{"formula": "palmierite-type strontium orthovanadate", "case": "Rb_{Sr} defect (6-fold site), 1 of 12 replaced", "xc": "r2SCAN", "net spin moment of the cell [μB]": 1, "largest spin moment on one atom [μB]": 0.070}
{"formula": "NbMo", "sg": "P4/nmm", "case": "(100) surface, 6.8 Å film", "xc": "vdW-DF3-opt2", "density of states within about 0.2 eV of the Fermi level [states/eV per atom]": 1.170}
{"formula": "Mg14YSn", "sg": "P-6m2", "case": "neutral Sn-on-Mg antisite (next to 12 Mg), 32-atom cell, from the pure elements", "xc": "LDA", "remark": "doubtful: it includes the strain energy of another functional's geometry", "defect formation energy [eV]": -0.45}
{"formula": "La8AgGa2", "sg": "C2/m, #12", "xc": "PET-MAD-S 1.6 (machine-learned potential)", "remark": "without LO-TO splitting", "top optical phonon [cm-1]": 137}